Calculated properties

We ran r2SCAN on interstitial fluorine in an a-HfO₂ stack contacted on both sides by TiN(001) electrodes (embedded 2.2 Å in the electrode at interface 1, 8.6×10¹³ cm⁻²) (remark: one site in one model; the defect moves or rebonds away from this site; only metastable here) and found that its length of the F atom's shortest bond, to Ti is 2.220 Å and its Bader charge of the F atom is -0.87 e.